Ti4SnBiN2 (space group P-6m2), (11-20) surface, 8.0 Å film / GGA-PBEsol / mean density of states in a window of roughly ±0.2 eV centred on EF: 0.643 states/eV per atom